BaMoO₃(100) on top of InSe(0001) [P6̄m2] by r2SCAN+rVV10 (remark: this method failed a lab check: work of separation) => work per unit area to separate the interface into two free surfaces 0.70 J m-2